Simulation summary

ZrNb2MoN4 in P-6m2
functional: PBEsol
ω_ln: 33.0 meV
London penetration depth λ_L in the clean limit: 78 nm
coherence length ξ of the defect-free superconductor: 1627 nm
λ_ep⟨(ħω)²⟩: 630 meV²

Th2Re3Tc in P63/mmc
functional: PBEsol
ω_ln: 10.6 meV
London penetration depth λ_L in the clean limit: 67 nm
coherence length ξ of the defect-free superconductor: 149 nm
relative width of the superconducting gap distribution on the Fermi surface: 41 %
λ_ep⟨(ħω)²⟩: 108 meV²

InGe7 in P-43m
functional: PBEsol
ω_ln: 11.9 meV
London penetration depth λ_L in the clean limit: 62 nm
coherence length ξ of the defect-free superconductor: 328 nm
relative width of the superconducting gap distribution on the Fermi surface: 18 %
λ_ep⟨(ħω)²⟩: 191 meV²

LaRh3Be2 in P6/mmm
functional: PBEsol
ω_ln: 14.6 meV
London penetration depth λ_L in the clean limit: 51 nm
coherence length ξ of the defect-free superconductor: 3839 nm
λ_ep⟨(ħω)²⟩: 214 meV²